fcc La in Fm-3m, r2SCAN structure by HSE06 + Boltzmann transport with a constant relaxation time (remark: the same calculation in r2SCAN missed its lab check on Hall coefficients for a constant mean free path; the structure isn't fully relaxed; the lattice has imaginary phonons at 295 K in one or more functionals) => ordinary low-field Hall coefficient RH at 295 K (negative for electrons) 0.182 ×10⁻¹⁰ m³/C